First-principles data

1. ZrO2 on Al2O3 (both amorphous), Zr atom (bonded to 6 O at 2.02 to 2.27 Å; 4.2 Å from the defect's centre; 4.9 Å into the amorphous ZrO2 from the interface) at interstitial H (charge +1; 2.4 Å into the amorphous ZrO2 from the interface) in a stack: PBEsol ΔSCF on HSE06 geometries (remark: atoms' shifts narrowly missed their lab check; one small model of the interface) ΔBE(Zr 3d) vs. the interior mean of defect-free amorphous ZrO2 0.12 eV, initial-state contribution to the Zr 3d core-level shift relative to the mean line position inside defect-free amorphous ZrO2 0.08 eV, total minus initial-state Zr 3d BE shift, both measured from the mean line inside the amorphous ZrO2 with the defect absent 0.04 eV